* Na2RbH3 (Immm, #71), ε = +1.5% along [001], all other strain components zero: mBEEF strain energy Es 0.209 meV/atom, σ_uniaxial (tensile > 0) 0.182 GPa
* chalcopyrite Ga0.5Al0.5P, -1.5% (001) biaxial strain: MACE-MPA-0 (machine-learned potential) strain energy Es 3.489 meV/atom, average in-plane normal stress (+ tensile, − compressive) -1.813 GPa
* Mg3BN3 (P4/mmm), +2.4% shear strain between [110] and [001]: rSCAN strain energy Es 0.577 meV/atom, shear stress σs 0.737 GPa
* Mg3ZnO4 (Cmmm), +1.2% biaxial strain in the (001) plane: PBEsol strain energy Es 2.627 meV/atom, average in-plane normal stress (+ tensile, − compressive) 4.189 GPa
* HgBeZn2S2Se2 (P2), +4.5% shear strain between [001] and [010]: r²SCAN strain energy Es 5.141 meV/atom, shear stress σs 1.741 GPa
* lithium oxide (P4_2/mnm, #136), -2.4% (110) biaxial strain: r2SCAN+D3(BJ)-ATM strain energy Es 7.643 meV/atom, average in-plane normal stress (+ tensile, − compressive) -5.857 GPa
* thortveitite-type In2Ge2O7 (C2/m), +3.6% shear strain between [100] and [010]: SCAN+rVV10 strain energy Es 1.701 meV/atom, shear stress σs 1.800 GPa
* orthorhombic perovskite lanthanum gallate, shear strain of +3.6% between the [100] and [010] directions: PBEsol strain energy Es 4.462 meV/atom, shear stress σs 3.344 GPa
* PbSi4C (Imm2, #44), ε = -3.6% along [010], all other strain components zero: mBEEF (remark: doubtful) strain energy Es 15.04 meV/atom
* ZnBa2H6 (P-3m1, #164), +2.4% (0001) biaxial strain: PET-MAD-S 1.6+D3(BJ) (machine-learned potential) strain energy Es 5.299 meV/atom, average in-plane normal stress (+ tensile, − compressive) 2.590 GPa
* Sn2Pb2SeTe3 (R3m, #160), +0.5% (0001) biaxial strain: PBEsol0 strain energy Es 0.327 meV/atom, average in-plane normal stress (+ tensile, − compressive) 0.302 GPa
* Li2RbSbBr6 (R-3, #148), +1.6% (0001) biaxial strain: PBEsol strain energy Es 1.683 meV/atom, average in-plane normal stress (+ tensile, − compressive) 0.489 GPa